{"formula": "Li3PSe4", "sg": "I-42m", "case": "(100) surface, 6.0 Å film", "xc": "HSE06", "electron affinity [eV]": 3.0}
{"formula": "Ga4Al2Se5S", "case": "two-dimensional structure", "xc": "PBE", "remark": "doubtful", "electron affinity [eV]": 3.7}